r²SCAN gives orthorhombic Cd₂HgZnSTe₃ in Amm2 a density ρ of 6.067 g/cc, a mean distance to the closest neighbouring atom of 2.651 Å, a unit cell dimension a of 4.415 Å, a length of lattice vector b of 8.954 Å, a lattice constant c of 12.54 Å and an average distance d_avg from Cd to the 4 nearest atoms of 2.765 Å.
r²SCAN gives monoclinic Pb₂HgSnSe₄ in P2/m a density ρ of 7.960 g/cc, a mean distance to the closest neighbouring atom of 2.975 Å, a unit cell dimension a of 7.383 Å, a length of lattice vector b of 4.256 Å, a lattice constant c of 7.413 Å and a lattice angle β of the conventional cell of 110.0 °.
r²SCAN predicts that rhombohedral PbGe₃Si₂N₈ in R3m has a density ρ of 6.909 g/cc, a mean distance to the closest neighbouring atom of 1.893 Å, a unit cell dimension a of 5.875 Å, a lattice constant c of 14.31 Å and an average distance from the Pb site to its 4 nearest neighbors of 2.055 Å.
r²SCAN predicts that orthorhombic Hg₃SSe₂ in Imm2 has a density ρ of 7.734 g/cc, a mean distance to the closest neighbouring atom of 2.603 Å, a unit cell dimension a of 4.310 Å, a length of lattice vector b of 12.95 Å, a lattice constant c of 6.092 Å and an average distance from the Hg site to its 4 nearest neighbors of 2.641 Å.
r²SCAN predicts that tetragonal NbWV₂Ge₂ in P4mm has a density ρ of 9.748 g/cc, a mean distance to the closest neighbouring atom of 2.566 Å, a unit cell dimension a of 3.574 Å, a lattice constant c of 6.988 Å and an average distance from the Nb site to its 5 nearest neighbors of 2.625 Å.
r²SCAN gives rhombohedral SrAu in R-3m a density ρ of 6.527 g/cc, a mean distance to the closest neighbouring atom of 3.011 Å, a unit cell dimension a of 4.735 Å, a lattice constant c of 22.37 Å and an average distance from the Au site to its 3 nearest neighbors of 2.735 Å.
r²SCAN predicts that monoclinic Sr₄O₃F₂ in C2/m has a density ρ of 4.253 g/cc, a mean distance to the closest neighbouring atom of 2.482 Å, a unit cell dimension a of 12.26 Å, a length of lattice vector b of 3.626 Å, a lattice constant c of 9.267 Å and a lattice angle β of the conventional cell of 124.1 °.
r²SCAN predicts that hexagonal LaSiGe in P6/mmm has a density ρ of 5.764 g/cc, a mean distance to the closest neighbouring atom of 2.730 Å, a unit cell dimension a of 4.280 Å, a lattice constant c of 8.704 Å and an average distance from the Si site to its 3 nearest neighbors of 2.471 Å.
r²SCAN predicts that cubic perovskite BaPbO₃ has a density ρ of 8.243 g/cc, a mean distance to the closest neighbouring atom of 2.324 Å, a unit cell dimension a of 4.292 Å and an average distance from the Pb site to its 6 nearest neighbors of 2.146 Å. Experimentally, it has a density of 8.3 g/cm³ (perovskite) and a = 4.273 Å (cubic perovskite).
r²SCAN predicts that rhombohedral ordered Ba₀.₅Ca₀.₅Te in R3m has a density ρ of 4.731 g/cc, a mean distance to the closest neighbouring atom of 3.293 Å, a unit cell dimension a of 4.654 Å, a lattice constant c of 24.28 Å and an average distance from the Ca site to its 6 nearest neighbors of 3.238 Å.
r²SCAN gives Nb6CN2 in P312 a density ρ of 8.090 g/cc, a mean distance to the closest neighbouring atom of 2.169 Å, a unit cell dimension a of 5.343 Å, a lattice constant c of 4.961 Å and an average distance from the Nb site to its 3 nearest neighbors of 2.173 Å.
r²SCAN predicts that rhombohedral YVN₂ in R-3m has a density ρ of 6.254 g/cc, a mean distance to the closest neighbouring atom of 2.184 Å, a unit cell dimension a of 3.150 Å, a lattice constant c of 15.56 Å and an average distance from the V site to its 6 nearest neighbors of 2.129 Å.